| Formula | Case | Method | Remark | Direct multiphonon electron capture cross-section at 300 K, charge state +1 [cm²] |
|---|---|---|---|---|
| 4H-silicon carbide | $\mathrm{C_{i}}$–$\mathrm{Cl_{C}}$ pair, on the hexagonal site of C, net spin 0 μB at charge +1 and 1 μB at charge 0, in a metastable form at charge +1 | DD-r²SCAN + one-dimensional multiphonon theory with HSE06 coupling | it has rearranged away from the named sites; from an extrapolated curve; such values missed their lab check badly, and real capture can be far faster | 1.1e-14 |